At the SevenNet-l3i5 (machine-learned potential) level, trigonal RhPt2Ge2 (#164) shows a formation energy of -0.37 eV per atom.
According to PET-OMAD-S (machine-learned potential), rhombohedral HgCdSTe (#160) has a formation energy of -0.27 eV per atom.
At the DFT (r2SCAN) level, tetragonal CaTi2Au3 (#123) (remark: doubtful) shows a formation energy of -0.52 eV per atom.
At the DFT (PBEsol) level, cubic Li9NTe3 (#221) shows a formation energy of -0.84 eV per atom.
According to DFT (PBEsol), Ca4Pd (Pm-3m) has a formation energy of -0.27 eV per atom.
According to r2SCAN+SOC, tetragonal Hf3ScAg4 (#107) has a formation energy of -0.12 eV per atom.
According to PET-OMAD-S (machine-learned potential), monoclinic Hf2Zr4B3C (#5) has a formation energy of -0.47 eV per atom.
At the PET-OMat-S (machine-learned potential) level, Rh3PtGa2 (P-3m1) shows a formation energy of -0.43 eV per atom.
According to GAM, rhombohedral MgHg4Se2Te3 (#160) has a formation energy of -0.12 eV per atom.
At the DFT (PBEsol) level, orthorhombic Mn2InB2 (#65) shows a formation energy of -0.24 eV per atom.
According to DFT (LDA), cubic Cs2TeI6 (#225) (remark: doubtful: it includes the strain energy of another functional's geometry) has a formation energy of -1.15 eV per atom.
At the DFT (PBEsol) level, orthorhombic HfTa3Pd2Sb6 (#42) shows a formation energy of -0.25 eV per atom.
According to MS-PBEl, Zr2RhAu (P4/mmm) has a formation energy of -0.64 eV per atom.
According to AM05, TiTaZrAl5 (P4/mmm) has a formation energy of -0.37 eV per atom.
At the DFT (PBEsol) level, RbK4AgO2Te (P4/mmm) shows a formation energy of -1.01 eV per atom.
At the rev-vdW-DF2 level, Sr2Au3Ge (R-3m) shows a formation energy of -0.60 eV per atom.
According to hybrid DFT (HSE06), tetragonal Fe4Sn3 (#139) has a formation energy of 0.14 eV per atom.
At the r2SCAN+D3(BJ) level, triclinic Ga4TeS3H4 (#1) shows a formation energy of -0.45 eV per atom.
At the SevenNet-l3i5 (machine-learned potential) level, rhombohedral LaNaSeTe (#166) shows a formation energy of -1.54 eV per atom.
According to LDA+SOC, tetragonal Pd2Ag2Al (#139) (remark: doubtful: it includes the strain energy of another functional's geometry) has a formation energy of -0.47 eV per atom.
According to DFT (PBEsol), orthorhombic MgSi (#62) has a formation energy of -0.07 eV per atom.
At the DFT (PBEsol) level, tetragonal ZrVAl2 (#123) shows a formation energy of -0.26 eV per atom.
According to hybrid DFT (HSE06), tetragonal Cu2InGaSe4 (#82) has a formation energy of -0.61 eV per atom.
At the DFT (LDA) level, rhombohedral InGa3As2Sb2 (#160) shows a formation energy of -0.16 eV per atom.
According to DFT (r2SCAN), tetragonal Hf2NbC2N (#107) has a formation energy of -1.27 eV per atom.
At the SevenNet-0 (machine-learned potential) level, Ti3N (R-3c) shows a formation energy of -1.03 eV per atom.
According to r2SCAN+SOC, tetragonal TiGeAs (#107) (remark: doubtful: it includes the strain energy of another functional's geometry) has a formation energy of -0.45 eV per atom.
At the DFT (PBEsol) level, GeSi3 (C2/m) shows a formation energy of 0.01 eV per atom.
According to SOGGA, tetragonal SrCu2SiS4 (#121) (remark: doubtful: it includes the strain energy of another functional's geometry) has a formation energy of -0.89 eV per atom.
According to r2SCAN+SOC, tetragonal W2Mo2GeSi7 (#99) has a formation energy of -0.32 eV per atom.
At the r2SCAN+SOC level, tetragonal HfScAg8 (#83) shows a formation energy of -0.10 eV per atom.
According to vdW-DF3-opt2, monoclinic BeMg3Te3S (#8) (remark: doubtful: it includes the strain energy of another functional's geometry) has a formation energy of -0.91 eV per atom.